Computed values

[HSE06] Mn4WTi (space group P-3m1): DOS within ~0.4 eV of EF = 0.817 states/eV per atom
[LDA] Cu4Ge2Se3S3 (space group Pm): DOS within ~0.4 eV of EF = 0.614 states/eV per atom
[SG4] Sn4Zn2S3Se3 (space group C2/m), at 6 GPa: DOS within ~0.4 eV of EF = 0.194 states/eV per atom
[LAK] FeRuNaP2 (space group F222), ordered I-4m2 structure: DOS within ~0.4 eV of EF = 0.517 states/eV per atom
[HLE17] MoHfSi (space group Pnma): DOS within ~0.4 eV of EF = 0.472 states/eV per atom
[v2-sregTM] Sr4Ti4O11 (space group Amm2): DOS within ~0.4 eV of EF = 0.285 states/eV per atom, DOS spin polarization near EF = 11.69 %, largest local magnetic moment (spin contribution) = 0.262 Bohr magnetons
[PBEsol] Zn3NiTi8 (space group P4/mmm): DOS within ~0.4 eV of EF = 0.901 states/eV per atom, Voigt–Reuss–Hill shear modulus = 50.92 GPa, VRH Young's modulus = 135.1 GPa, elastic modulus C11 = 200.3 GPa, elastic modulus C12 = 70.82 GPa, elastic modulus C13 = 120.4 GPa
[optB88-vdW] Co4Y3As4 (space group Immm): DOS within ~0.4 eV of EF = 0.748 states/eV per atom
[r²SCAN+SOC] Pd4La3Si4 (space group Immm): DOS within ~0.4 eV of EF = 0.624 states/eV per atom
[PBEsol] Pt3PdSe8 (space group R-3), (0001) in-plane biaxial strain of +2.4%: DOS within ~0.4 eV of EF = 0.608 states/eV per atom, energy relative to the unstrained structure = 9.869 meV/atom, mean in-plane stress σ∥ (positive = tensile) = 3.273 GPa
[N12] Pd18Re2MgLi3 (space group I4mm): DOS within ~0.4 eV of EF = 0.974 states/eV per atom
[PBEsol] BiAlPd6 (space group Amm2): DOS within ~0.4 eV of EF = 0.454 states/eV per atom
[PBEsol] NiTi (space group P-3), -1% biaxial strain in the (0001) plane: DOS within ~0.4 eV of EF = 1.156 states/eV per atom, energy relative to the unstrained structure = 1.425 meV/atom, mean in-plane stress σ∥ (positive = tensile) = -1.799 GPa
[SOGGA] V2La3N6 (space group I4/mmm): DOS within ~0.4 eV of EF = 0.240 states/eV per atom
[TM] V2W2STe7 (space group P3m1), (0001) biaxial strain, ε∥ = +2%, ε⊥ = 0 (remark: doubtful): DOS within ~0.4 eV of EF = 0.293 states/eV per atom, largest local magnetic moment (spin contribution) = 1.003 Bohr magnetons
[HSE06] PtNiMg4S8 (space group C2/m), uniaxial [100] strain of +1.6%, laterally clamped (remark: doubtful: the average over energy may be far from the value at the Fermi level itself, and can even change the other way): DOS within ~0.4 eV of EF = 0.147 states/eV per atom
[PBEsol] SnSc6GeSe4 (space group C2/m), keeping the Sc6SnGeS4 lattice: DOS within ~0.4 eV of EF = 0.527 states/eV per atom
[r²SCAN] Sc6CrIr5 (space group Immm), at 3 GPa: DOS within ~0.4 eV of EF = 0.310 states/eV per atom, DOS spin polarization near EF = 16.49 %, largest local magnetic moment (spin contribution) = 3.568 Bohr magnetons
[MS-B86bl] Zn2CdMn (space group I4/mmm): DOS within ~0.4 eV of EF = 0.404 states/eV per atom, largest local magnetic moment (spin contribution) = 3.731 Bohr magnetons
[PBEsol+SOC] L10 MnNi (space group P4/mmm), keeping the RuMn lattice: DOS within ~0.4 eV of EF = 1.098 states/eV per atom, largest local magnetic moment (spin contribution) = 3.177 Bohr magnetons, maximum absolute local orbital moment = 0.014 Bohr magnetons
[HSE06] Co2Ti2SiGe (space group P21/m), under 8 GPa pressure: DOS within ~0.4 eV of EF = 0.461 states/eV per atom
[PBEsol] TaNbVO6 (space group P42nm), (001)-layered antiferromagnetic order: DOS within ~0.4 eV of EF = 0.415 states/eV per atom, largest local magnetic moment (spin contribution) = 1.548 Bohr magnetons, total energy referenced to the ferromagnetically initialised calculation = -31.50 meV per V atom
[r²SCAN] Hf3ZrSb2As2 (space group P-3m1) (remark: doubtful: the average over energy may be far from the value at the Fermi level itself, and can even change the other way): DOS within ~0.4 eV of EF = 0.272 states/eV per atom
[rev-vdW-DF2] SnCuSi2O6 (space group R-3): DOS within ~0.4 eV of EF = 0.344 states/eV per atom